Within HSE06 on r²SCAN geometries, an O atom (bonded to 1 In, 2 Ga and 1 Zn at 1.88 to 2.23 Å) in amorphous InGaZnO4 of low density (5.53 g/cm³) (defect-free, quenched sample 2) (remark: such values missed their lab check; a learned potential made the glass) is found to have a quadrupole coupling C_Q of ¹⁷O of 2.95 MHz.